Q: What does r2SCAN fit to orders give for InFeLi$_{2}$O$_{4}$ (space group Pm) (transition: Néel)?
A: The Curie–Weiss temperature Θ$_{CW}$ from exchange parameters fitted to magnetic orderings is -730 K, the spin-wave bandwidth (total-energy mapping method) is 70 meV and the magnon velocity from energy mapping is 34.8 km/s.

Task: estimate the r2SCAN+rVV10 fit to orders result for HfNiS$_{2}$Br$_{2}$ (space group R$\bar{3}$m) (transition: Curie).
Answer: Curie–Weiss temperature Θ$_{CW}$ from exchange parameters fitted to magnetic orderings 85 K

Task: estimate the r2SCAN+rVV10 fit to orders result for CrSI (space group P42/mmc) (transition: Curie).
Answer: Curie–Weiss temperature Θ$_{CW}$ from exchange parameters fitted to magnetic orderings 262 K, spin-wave bandwidth (total-energy mapping method) 70 meV and D$_{sw}$ (energy-mapping method) 58 meV Å²